Na2MgZnSbAs (Pmm2) | B1WC (remark: doubtful: it includes the strain energy of another functional's geometry) | mixing energy relative to Na₂MgZnAs₂ and Na₂MgZnSb₂ in the P4̄m2 structure 13.67 meV per atom